[scalar-relativistic LDA] single gas-phase pair of neutral Ar and Mn atoms, lowest-energy state found, with respect to the isolated atoms (remark: not checked against measurements): interaction energy (1.1 Å apart) = 45.79 eV, interaction energy (1.2 Å apart) = 30.56 eV, interaction energy (1.3 Å apart) = 20.48 eV, interaction energy (1.4 Å apart) = 13.64 eV, interaction energy (1.5 Å apart) = 9.105 eV, interaction energy (1.6 Å apart) = 6.173 eV